Calculations on holes in InBi2AgS5 in Cmc21 with HSE06 + SOC yield a Seebeck coefficient at 300 K (doping 1e+18 per cm³) of 543 μV/K, a Seebeck coefficient at 300 K (doping 1e+19 per cm³) of 347 μV/K, a Seebeck coefficient at 300 K (doping 1e+20 per cm³) of 170 μV/K and a Seebeck coefficient at 300 K (doping 1e+21 per cm³) of 49 μV/K.

Calculations on Sn3Ba2O8 in C2/m (at 300 K) with r2SCAN yield a frequency below which heat is carried in 100 nm grains (50%) of 63 cm-1 and a frequency below which heat is carried in 100 nm grains (90%) of 204 cm-1.